| Compound | Space group | Case | Theory | Remark | Result |
|---|---|---|---|---|---|
| Ge(GeH3)2(OH)-SiH3 cluster model of SiGe at the first transition state of germanium–silicon bond scission by OH⁻ in water | - | 3 further explicit waters, etchant at 1 mol/L, associative path; at this point: Ge-O forms and H transfer | ωB97M-V/SMD//B3LYP-D4 | - | Wiberg bond order (WBO) of the germanium–silicon bond to the leaving group 0.98; IAO charge on the central Ge atom 0.42 e; IAO partial charge of the leaving silicon atom 0.45 e; Wiberg index of the developing Ge···O bond 0.09 |
| baddeleyite-type HfO2 | - | S atom occupying an O lattice site, charge +1, spin 1/2, on the O site with 3 Hf at a mean 2.08 Å, about C1 symmetry, nucleus: S with 2 O at 2.35 to 2.58 Å and 4 Hf at 2.43 to 2.89 Å, part of the defect and with the most spin | DD-PBE0 on HSE06 geometries | this charge is never the stable one | ³³S nuclear quadrupole coupling constant -32.3 MHz; spin-up minus spin-down electron count in the atom's Voronoi cell 0.544 electrons |
| bond scission of adsorbed SiHF2 that gives SiF2* and H* on ruthenium (0001) | - | - | harmonic transition-state theory on RPBE//rev-vdW-DF2 | - | log10 kb (s⁻¹ per site, unit coverages) at 300 °C 12.5 |
| B1 MgO | - | P atom occupying an O lattice site, charge 0, spin 1/2, about D3d symmetry, nucleus: P with 6 Mg at 2.31 Å, part of the defect and with the most spin | HSE06 | the isotropic part lacks core polarization | smallest-magnitude principal value of the ³¹P hyperfine tensor -251 MHz; ³¹P hyperfine parameter Ayy (principal value of intermediate magnitude) -251 MHz; ³¹P principal hyperfine coupling constant (largest in magnitude) 513 MHz |
| gas-phase dissociative electron attachment e⁻ + ZnMe(hmds) → Zn(hmds)⁻ + CH3 | - | hmds: bis(trimethylsilyl)amido | r²SCAN-D4//ωB97X-D3(BJ) | not checked against measurements | minimum energy thermochemically required for the reaction at 0 K 1.39 eV |
| gas-phase dissociation Zr(OEt)3⁺ → Zr(OEt)2 + OEt⁺ (rearranged) | - | - | ωB97M-V//ωB97X-D3(BJ) | not checked against measurements; a ground state's spin is unsure; spin-contaminated | dissociation energy D_0 5.62 eV |
| CH2OH adsorbed on the Al-terminated θ-CuAl2(001) surface | - | - | rev-vdW-DF2 | - | total net Bader charge summed over the adsorbate atoms -0.88 e; change in work function due to adsorption of one adsorbate per 1.46 nm² -0.24 eV; largest harmonic frequency of the adsorbed species 3494 cm-1 |
| OH-terminated Cu2O(100) (5.6 bridging groups per nm², a model for native Cu oxide) relative to OH-terminated amorphous SiO2 (4.1 groups per nm²) | - | initial uptake of dicarbonyl(cyclopentadienyl)cobalt with no inhibitor, precursor partial pressure 10 Pa | transition-state theory on HSE06-D3(BJ)//r²SCAN+rVV10 (no better than guessing on published processes) | r2SCAN+rVV10 missed its lab check on sticking probabilities; first steps on ideal surfaces, not a film's selectivity; one patch of a glass that a learned potential made; the slab has a lower form; this approach missed its lab check on selectivity; uptake on SiO2 may be too low; uptake on oxidised Cu may be too low | log10 of the uptake rate ratio, surface-oxidized Cu versus SiO2, 150 °C 6.3; log10 of the uptake rate ratio, surface-oxidized Cu versus SiO2, 250 °C 5.0 |
| ordered Hf0.5Zr0.5O2 | Pc, #7 | S atom occupying an O lattice site, polar orthorhombic phase, Hf and Zr in alternate (001) planes, charge +2, on the O site with 2 Hf at 2.04 to 2.13 Å and 1 Zr at 2.17 Å, atom: Hf with 6 O at 1.97 to 2.20 Å and 1 S at 2.45 Å, 2.4 Å from the defect | PBEsol ΔSCF on r²SCAN geometries | such values missed their lab check, which had only other elements; the frozen core may make Hf's shifts 10 to 20% too large | EB(Hf 4f) − EB(Hf 4f, perfect crystal) 0.09 eV |
| hydroxylated (-111) surface of monoclinic ZrO2, with 4.5 bridging OH groups per nm² | - | reaction O-H* + MoO2Cl2 → O-MoO2Cl* + HCl at a full inhibitor layer of trimethoxy(propyl)silane (bound by Si(nPr)(OMe)3 + H* → SiC5H13O2* + CH4O; 2.3 per nm²), less one molecule per cell,, A = 1.33 nm² per cell | r²SCAN+rVV10 | not checked against measurements | energy change of reaction from isolated reactants to adsorbed products -2.39 eV; reaction energy from the separated reactants to the separated products -1.90 eV |
| HCl-covered rutile SnO2(110) (2.3 HCl/nm², initially bare) | - | surface area of 1.29 nm² per cell | r²SCAN+rVV10 | from a provisional projection; sensitive to the slab's thickness | pre-modification mean ICOHP of the back bonds to O that survive, at surface Sn that becomes bonded to 1 added Cl -5.00 eV; ICOHP_avg,after of retained Sn–O back bonds for surface Sn coordinated by 1 added Cl -4.36 eV |
| Pt2Si3 | P6_3/mmc, #194 | - | RPBE//rev-vdW-DF2 | has imaginary modes | formation enthalpy at 298 K including harmonic vibrational contributions -0.501 eV atom⁻¹ |